Calculated properties

We ran AM05 on an O-for-C substitution in NbHfCN (R3m) (1 in 7) and found that its density of states within about 0.4 eV of the Fermi energy is 0.347 states/eV per atom.
We ran PBE on the (1 0 0) face of NiHfSi₂ (Pmn2₁) (7.7 Å film) and found that its density of states within about 0.2 eV of the Fermi energy is 0.380 states/eV per atom.